DFT results

At the DD-r2SCAN level, Au on the Hf site in monoclinic hafnium dioxide (total magnetization (μB): 1 for q = -4, 0 for q = -5) (remark: it has rearranged away from the named sites; one charge is never the lowest (negative U); an unsure charge correction; such values missed their lab check) shows a vertical emission energy if radiative (electron capture at charge -4) of 0.40 eV and a vertical photoionization energy (electron release from charge -5) of 3.09 eV.